{"formula": "NH-decorated O vacancy near the interface of amorphous HfO₂ on a WS₂ monolayer", "case": "1.1 Å into the a-HfO₂ from interface 1", "xc": "TASK", "remark": "one site in one model; shallow levels aren't counted; the passivant doesn't stay bonded at the defect", "lowest-energy charge state when the Fermi level lies at the monolayer WS₂ valence-band edge [e]": 2, "most stable charge state for EF at the CBM of single-layer WS₂ [e]": 0.00}